First-principles data

amorphous indium gallium zinc oxide with an atomic ratio of In:Ga:Zn = 3:1:1, O atom (bonded to 1 In, 1 Ga and 1 Zn at 1.82 to 2.11 Å), defect-free, quenched sample 7 by HSE06 on r²SCAN geometries (remark: such values missed their lab check; a learned potential made the glass) => quadrupole coupling C_Q of ¹⁷O 5.41 MHz